Computed values

hexagonal Li-Sn compound Li9Sn4 (P63/mmc, hexagonal), -0.8% biaxial strain parallel to (0001) / PBE / strain component in the direction normal to (0001) 0.053 %